Computed values

| Formula | System | Method | Total energy with respect to the R3m structure (form 1) [meV per atom] |
|---|---|---|---|
| wurtzite ZnS | input structure: wurtzite (B4) | PBE | 2.01 |